Computed values

Within optB88-vdW//rev-vdW-DF2, SiHCl3* → SiHCl2* + Cl* on Si-terminated ZrSi2(021) (c < a < b) (remark: not checked against measurements) is found to have a ΔE_rxn (species adsorbed separately) of -1.49 eV.

the reaction Pt(PF3)2* → Pt(PF3)* + PF3* on Si-terminated PtSi(011) (axes b < a < c) precovered with 10.1 Si per nm² (A = 1.58 nm²) was studied in rev-vdW-DF2 (remark: this method puts whole depositions too far uphill), where its ΔE_rxn (species adsorbed separately) equals 0.25 eV.

Within r2SCAN+rVV10//rev-vdW-DF2, dissociation of adsorbed Hf(CH2) into adsorbed Hf and adsorbed CH2 on Si-terminated HfSi(210) (axes b < c < a) (remark: this method puts whole depositions too far uphill) is found to have a ΔE_rxn (species adsorbed separately) of 0.49 eV.

Within r2SCAN+rVV10, the reaction O-H* + In(EtCp) → O-In* + EtCpH (first ligand exchange) on bixbyite-structure In2O3(111) surface hydroxylated with 3.4 bridge-bonded OH per nm² (surface supercell of 1.78 nm²) (remark: not checked against measurements) is found to have an E_rxn (separated products vs. separated reactants) of 0.27 eV, a ΔE_rxn from the separated reactants to the separated products, at the most favourable site found of -0.19 eV, an E_rxn with the gaseous product still adsorbed, relative to the separated reactants of -0.45 eV and an energy cost of desorbing the gaseous product from the surface of 0.72 eV.

The reaction Si-O + CH3OH → Si-OCH3 + H-O of one molecule with one Si-O bond in phosphosilicate glass with one P to eight Si (modelled as Si32P4O74) (at one 1.61 Å bond picked as typical, with the attacked Si bonded to 4 O, and the leaving O to 2 Si at an angle of 132° to the bond) was studied in r2SCAN+rVV10 (remark: this method missed its lab check on reaction energies; the glass is a bond-switching model), where its ΔE_rxn (vs. free molecule + empty glass, negative = favourable) equals 0.64 eV.

Within rev-vdW-DF2, the splitting of surface-bound SiH2Cl2 into surface-bound SiHCl2 and H on the Co/Si-terminated (100) face of CoSi already carrying 13.7 adsorbed silicon atoms per square nanometer (A = 1.17 nm²) (remark: not checked against measurements) is found to have a ΔE_rxn (species adsorbed separately) of -0.98 eV.

Within rev-vdW-DF2, scission of surface-bound HCOOH into surface-bound HCO and OH on Ru(0001) predosed with F to 11.8 atoms/nm² (A = 1.02 nm²) (remark: not checked against measurements) is found to have a ΔE_rxn (species adsorbed separately) of 1.58 eV.

the reaction SiH4* → SiH3* + H* on Rh(111) precovered with 2.5 Me-amd per nm² (1.57 nm² cell, Me-amd: N,N'-dimethylacetamidinate) was studied in RPBE//rev-vdW-DF2 (remark: not checked against measurements; it may split as it lands; a bond is so stretched that an adsorbate may be little more than its pieces), where its ΔE_rxn (species adsorbed separately) equals -1.80 eV.